First-principles data

compound & method & Θ(O) [ML] \\
\hline
O-covered Co(0001) prepared by dosing 100 L of O$_{2}$ at 250 K & kinetic Monte Carlo on BEEF-vdW (Quantum ESPRESSO, lattice side: 18, runs: 8) & 0.33 \\